Calculated properties

| Formula | Symmetry | Theory | Mean atomic volume [Å³ per atom] |
|---|---|---|---|
| Ba6Os2N6O | R-3 | DFT (PBEsol) | 20.8 |
| Hf2Ni4ZnIn | P-3m1 | DFT (PBEsol) | 14.7 |
| TaNb2Si4Ge2 | P1 | WC | 14.9 |
| Cs2NiCl5 | I4mm | SevenNet-l3i5+D3(BJ) (machine-learned potential) | 32.7 |